Computed values

galena (lead sulphide) (Fm-3m), Co dopant on a Pb site (Co_Pb), μi = μi(pure element) for every species | r²SCAN+rVV10 with HSE06 band edges (remark: not checked against measurements) | formation energy for EF in the middle of the band gap 1.42 eV | equilibrium charge state for a mid-gap Fermi level 0.00 e
zinc-blende cadmium(II) telluride (F-43m), Zn dopant on a Cd site (Zn_Cd), μi = μi(pure element) for every species | rev-vdW-DF2 with HSE06 band edges (remark: not checked against measurements) | formation energy for EF in the middle of the band gap -0.08 eV | equilibrium charge state for a mid-gap Fermi level 0.00 e
rhombohedral lanthanum aluminum oxide, Ce dopant on an Al site (Ce_Al), μi = μi(pure element) for every species | r²SCAN with HSE06 band edges (remark: not converged with the cell's size; not checked against measurements) | formation energy for EF in the middle of the band gap 2.72 eV | equilibrium charge state for a mid-gap Fermi level 1 e
MgZnSe2 (P-4m2), Cl dopant on a Se site (Cl_Se), atomically ordered alloy, each species in equilibrium with its pure elemental phase | rev-vdW-DF2 with HSE06 band edges (remark: not checked against measurements) | formation energy for EF in the middle of the band gap -0.68 eV | equilibrium charge state for a mid-gap Fermi level 1 e
alpha-bismuth triselenide, Au dopant on a Bi site (Au_Bi), μi = μi(pure element) for every species | rev-vdW-DF2 with HSE06 band edges (remark: not checked against measurements) | formation energy for EF in the middle of the band gap 1.87 eV | equilibrium charge state for a mid-gap Fermi level -2 e
zinc-blende indium(III) antimonide (F-43m), Ba dopant on an In site (Ba_In), μi = μi(pure element) for every species | r²SCAN+rVV10 with HSE06 band edges (remark: an unsure finite-size correction; not converged with the cell's size; not checked against measurements) | formation energy for EF in the middle of the band gap 0.13 eV | equilibrium charge state for a mid-gap Fermi level 1 e
GaAl3P4 (P-43m), Co dopant on an Al site (Co_Al), atomically ordered alloy, each species in equilibrium with its pure elemental phase | rev-vdW-DF2 with HSE06 band edges (remark: not checked against measurements) | formation energy for EF in the middle of the band gap 2.34 eV | equilibrium charge state for a mid-gap Fermi level -1 e
zinc-blende gallium(III) phosphide (F-43m), Ir dopant on a Ga site (Ir_Ga), under the most favourable growth conditions for the dopant, Δμ_Ir = -0.95 eV and Δμ_Ga = -0.28 eV relative to the elemental phases | r²SCAN with HSE06 band edges (remark: not checked against measurements) | formation energy for EF in the middle of the band gap 2.40 eV
tellurobismuthite (bismuth(III) telluride), Ru interstitial (Ru_i), best-case growth conditions for incorporation, μ_Ru = -0.34 eV with the elemental standard state as zero | r²SCAN+rVV10 with HSE06 band edges (remark: a lower state may be missing; not checked against measurements) | formation energy for EF in the middle of the band gap 1.97 eV
Si2CN4 (silicon carbodiimide nitride) (Aea2), vanadium dopant on a Si site, μi = μi(pure element) for every species | rev-vdW-DF2 with HSE06 band edges (remark: not checked against measurements) | formation energy for EF in the middle of the band gap 1.75 eV | equilibrium charge state for a mid-gap Fermi level 0.00 e
tetragonal lead titanium oxide, Rh dopant on a Pb site (Rh_Pb), μi = μi(pure element) for every species | HSE06 (remark: a hybrid suits this metal reservoir poorly; not checked against measurements) | formation energy for EF in the middle of the band gap 1.88 eV | equilibrium charge state for a mid-gap Fermi level -1 e | E_f(q = +1, EF = E_VBM) 1.17 eV | E_f(q = 0, EF = E_VBM) 2.00 eV | E_f(q = -1, EF = E_VBM) 3.43 eV
zinc-blende cadmium(II) sulfide (F-43m), Bi dopant on a S site (Bi_S), μi = μi(pure element) for every species | r²SCAN with HSE06 band edges (remark: not checked against measurements) | formation energy for EF in the middle of the band gap 3.28 eV | equilibrium charge state for a mid-gap Fermi level 0.00 e
Bi3SbTe6 (R-3m), interstitial H, an ordered alloy, with the pure elements as reservoirs | rev-vdW-DF2 with HSE06 band edges (remark: a lower state may be missing; not checked against measurements) | formation energy for EF in the middle of the band gap 0.87 eV | equilibrium charge state for a mid-gap Fermi level 1 e
Ge4Se3S (P-1), Sb dopant on a S site (Sb_S), atomically ordered alloy, each species in equilibrium with its pure elemental phase | HSE06 (remark: not checked against measurements) | formation energy for EF in the middle of the band gap 1.38 eV | equilibrium charge state for a mid-gap Fermi level -1 e | E_f(q = 0, EF = E_VBM) 1.76 eV | E_f(q = -1, EF = E_VBM) 2.11 eV
MgZn7Se8 (F-43m), Ni dopant on a Zn site (Ni_Zn), ordered alloy, 24g site, 4 Se nearest neighbours at a mean 2.46 Å, elemental reservoirs | rev-vdW-DF2 with HSE06 band edges (remark: not checked against measurements) | formation energy for EF in the middle of the band gap 1.85 eV | equilibrium charge state for a mid-gap Fermi level 0.00 e
clausthalite (lead(II) selenide), Be dopant on a Pb site (Be_Pb), μi = μi(pure element) for every species | r²SCAN+rVV10 with HSE06 band edges (remark: not checked against measurements) | formation energy for EF in the middle of the band gap 0.67 eV | equilibrium charge state for a mid-gap Fermi level 0.00 e